First-principles data

- Cr2CeSi2C (001) surface (P4/mmm), terminated by Ce over Si: r2SCAN work function Φ 2.45 eV
- Mg2Ni3P (R-3m), (0001) surface, ending in Mg over 3 Ni: r2SCAN work function Φ 3.12 eV
- CuRb2Br2Cl2 (100) surface (Cmce), terminated by Br over Rb, from the bulk band edges: HSE06 E_vac − E_CBM 3.93 eV
- wurtzite beryllium telluride, vacancy on the Be sublattice (VBe): r2SCAN with HSE06 band edges number of unpaired spins in charge state -1 1, number of unpaired spins in charge state -2 0.00
- 3R-CuLaO2, Mg-for-La substitution (MgLa), defect formation energy minimized over growth conditions: r2SCAN with HSE06 band edges (remark: further charges may be stable) defect formation energy E^f for a mid-gap Fermi level 1.45 eV
- gold, migration of the Cu_Au–V_Au pair: r2SCAN three-dimensional migration energy 0.51 eV, peak energy of the highest guest-atom jump 0.51 eV, Q (diffusion) 0.96 eV, energy of vacancy formation 0.46 eV, impurity-vacancy binding energy (positive for attraction) 0.01 eV; vs experimental value: Au (Fm-3m): activation energy of diffusion = 170 kJ/mol (for Cu, dilute)
- cubic Sc2O3 (Ia-3), Al on Sc's site next to a vacancy of Sc: PBE0 (remark: the host may rearrange around Al_Sc–v_Sc(+1)) charge-state transition level (+/0) referenced to the VBM 1.41 eV
- CdAg2SiTeSe3 (Cm), F-for-Te substitution (FTe), defect formation energy minimized over growth conditions: r2SCAN+rVV10 with HSE06 band edges defect formation energy E^f for a mid-gap Fermi level 1.17 eV
- cesium tetrachloroplatinate (100) surface (P4/mmm), terminated by a half layer of Cs over 2 Cl: r2SCAN+rVV10 surface energy γ 0.22 J m-2
- V2SnSrO8 (C2/c), Sn-on-Sr antisite defect (Sn_Sr): r2SCAN with HSE06 band edges (remark: further charges may be stable) charge-state transition level (2+/0) referenced to the VBM 2.43 eV, charge-state transition level (2+/0) under the CBM 2.42 eV
- copper aluminum telluride (I-42d), neutral vacancy on the Cu sublattice (VCu), under copper-rich conditions: r2SCAN+rVV10 formation energy without structural relaxation 0.34 eV
- perovskite YGaO3 (Pnma), Cr on Ga's site: r2SCAN with HSE06 band edges (remark: Its formation energy is below zero at every Fermi level, so either the crystal takes up this defect in bulk, or a competing phase that would limit it isn't listed) charge-state transition level (0/-) referenced to the VBM 5.63 eV, charge-state transition level (0/-) under the CBM 0.19 eV
- NbHf2C3 (10-11) surface (P-3m1), terminated by a half layer of Nb over C: r2SCAN azimuthally averaged tensile surface stress 1.0 N/m
- Ca3SeS2 (P-3m1), (10-11) surface, ending in half a plane of Se over Ca: r2SCAN ESS − EV (filled surface states) 0.27 eV, azimuthally averaged tensile surface stress 0.4 N/m
- cadmium telluride, Zn_i migration, q=+2: r2SCAN (remark: this method missed its lab check) three-dimensional diffusion barrier 0.73 eV
- ordered Mg0.75Hg0.25Se (P-43m), Se-on-Hg antisite defect (SeHg), defect formation energy minimized over growth conditions: r2SCAN+rVV10 with HSE06 band edges (remark: further charges may be stable) E_form at the VBM (q = +2) 0.43 eV, E_form at the VBM (q = +1) 0.87 eV, E_form at the VBM (q = 0) 1.67 eV, E_form at the VBM (q = -1) 3.73 eV, E_form at the VBM (q = -2) 5.73 eV
- zinc blende ZnS, interstitial vanadium diffusion, q=+2, unpaired electrons: 3: RPA+ on HSE06's orbitals (remark: By the program's test, r2SCAN's top is a crossing of two electronic states, and not a smooth saddle; this method missed its lab check) three-dimensional diffusion barrier 1.66 eV
- Li8N2Se (I41md), vacancy on the N sublattice (VN): r2SCAN with HSE06 band edges ZPL energy for electron capture by the +2 charge state 1.76 eV, reorganisation energy λ for electron capture by a centre of charge +2 0.69 eV, mean phonon energy ħω for electron capture at q = +2 58 meV, lower bound on the Huang–Rhys factor S for electron capture in charge state +2 11.9, classical nonradiative multiphonon (NMP) barrier for electron capture in charge state +2 0.42 eV, luminescence band maximum for radiative capture of an electron by the defect with charge +2 1.07 eV
- paralstonite barium calcium carbonate, La-for-Ca substitution (LaCa), defect formation energy minimized over growth conditions: r2SCAN with HSE06 band edges E_form at the VBM (q = +1) -2.75 eV, E_form at the VBM (q = 0) 2.12 eV, E_form at the VBM (q = -1) 5.57 eV
- hafnium dioxide (100) surface (Pca21), terminated by O over O and Hf, from the bulk band edges: r2SCAN E_vac − E_CBM 3.05 eV; vs experimental value: HfO2 (phase not stated): electron affinity = 2.7 eV
- HgCu2SiTe3Se (Cm), Mg-for-Cu substitution (MgCu): HSE06 charge-state transition level (+/0) referenced to the VBM 0.70 eV, charge-state transition level (+/0) under the CBM 0.00 eV
- Li3NaSiO4 (I41/a), Na-on-Li antisite defect (NaLi), 16f lattice site located at 0.03, 0.09, 0.56: r2SCAN with HSE06 band edges ZPL energy for electron capture by the +1 charge state 5.37 eV, reorganisation energy λ for electron capture by a centre of charge +1 1.55 eV, mean phonon energy ħω for electron capture at q = +1 75 meV, lower bound on the Huang–Rhys factor S for electron capture in charge state +1 20.6, classical nonradiative multiphonon (NMP) barrier for electron capture in charge state +1 2.37 eV, luminescence band maximum for radiative capture of an electron by the defect with charge +1 3.83 eV
- Sc2GeO5 (100) surface (C2/c), terminated by O over ScO, GeO, ScO, O, O, ScO, GeO, ScO, O, O and ScO, from the bulk band edges: HSE06 ionization energy 7.65 eV
- BaAsSe3 (P21/c), P-for-Se substitution (PSe), atomic position 4e: 0.36, 0.5, 0.27: r2SCAN+rVV10 with HSE06 band edges ZPL energy for electron capture by the 0 charge state 1.18 eV, reorganisation energy λ for electron capture by a centre of charge 0 0.36 eV, mean phonon energy ħω for electron capture at q = 0 31 meV, lower bound on the Huang–Rhys factor S for electron capture in charge state 0 11.6, classical nonradiative multiphonon (NMP) barrier for electron capture in charge state 0 0.47 eV, luminescence band maximum for radiative capture of an electron by the defect with charge 0 0.82 eV